crystal  symmetry  case  experiment  theory  remark  result
triclinic Br1 Mo1 Te4  P-1  Cl(Te) (site 3 of 4), on 1 of 16 sublattice sites  -  PBE+D3(BJ)  doubtful  net spin moment of the cell 1 μB
KLi4NbO5  P-1  W substituting for Nb, 1 in 4  -  RPBE  -  net spin moment of the cell 1 μB; largest spin moment on one atom 0.676 μB
rutile TiO2  -  (110) face, thickness t = 6.5 Å  TiO2 (rutile, P42/mnm): electron affinity 3.9 eV (approximate)  DFT (PBEsol)  -  electron affinity 5.2 eV
triclinic As1 Ga2 In1 P1 Sb1  P1  -  -  DFT (r2SCAN)  -  energy of mixing from InGa2PAs2 and InGa2PSb2 in the Imm2 structure 12.07 meV/atom